First-principles data

amorphous In-Ga-Zn oxide (In:Ga:Zn = 1:1:4), defect-free, quenched sample 5 by HSE06 ΔSCF on r2SCAN geometries (remark: such values missed their lab check; a learned potential made the glass) => Δ[EB(O 1s) − EB(In 3d)] (mean binding energies, relative to crystalline In2O3) 0.11 eV, average O 1s − Ga 2p core-level binding energy difference minus that of crystalline β-Ga2O3 -0.15 eV, Δ[EB(O 1s) − EB(Zn 2p)] (mean binding energies, relative to crystalline ZnO) -0.25 eV
amorphous In-Ga-Zn-O (In:Ga:Zn = 1:3:6), sample 8, generated by quenching, no defect introduced by r2SCAN ΔSCF (remark: such values missed their lab check; a learned potential made the glass) => Δ[EB(O 1s) − EB(In 3d)] (mean binding energies, relative to crystalline In2O3) 0.26 eV, average O 1s − Ga 2p core-level binding energy difference minus that of crystalline β-Ga2O3 -0.22 eV, Δ[EB(O 1s) − EB(Zn 2p)] (mean binding energies, relative to crystalline ZnO) -0.32 eV
amorphous ternary oxide containing indium and zinc in a mole ratio of 2 to 1, sample 3, generated by quenching, no defect introduced by HSE06 ΔSCF on r2SCAN geometries (remark: such values missed their lab check; a learned potential made the glass) => Δ[EB(O 1s) − EB(In 3d)] (mean binding energies, relative to crystalline In2O3) -0.13 eV, Δ[EB(O 1s) − EB(Zn 2p)] (mean binding energies, relative to crystalline ZnO) -0.43 eV
amorphous In-Ga-Zn-O (In:Ga:Zn = 1:3:2), sample 8, generated by quenching, no defect introduced by HSE06 ΔSCF on r2SCAN geometries (remark: such values missed their lab check; a learned potential made the glass) => Δ[EB(O 1s) − EB(In 3d)] (mean binding energies, relative to crystalline In2O3) 0.28 eV, average O 1s − Ga 2p core-level binding energy difference minus that of crystalline β-Ga2O3 -0.09 eV, Δ[EB(O 1s) − EB(Zn 2p)] (mean binding energies, relative to crystalline ZnO) -0.23 eV